Simulation summary

compound & case & method & remark & Bader charge of the attacked P [e] & Bader charge of the leaving O [e] & Bader charge of the molecule's O [e] & Bader charge of the transferred H [e] \\
\hline
phosphorus-doped oxide (PSG) with 1 P per 8 Si (Si$_{32}$P$_{4}$O$_{74}$ cell) & reaction P-O + CH3OH → P-OCH3 + H-O of one molecule with one P-O bond, in the product state for a representative 1.56 Å P–O bond, attacked P coordinated by 4 O, leaving O by 1 P and 1 Si at 124° to the bond & r2SCAN+rVV10 & the glass is a bond-switching model; the search may have missed a lower form & 3.77 & -1.54 & -1.36 & 0.70 \\